According to Stillinger-Weber (force field), ordered CdS0.2Se0.8 (space group I-4m2) has a volume of 27 Å³ per atom.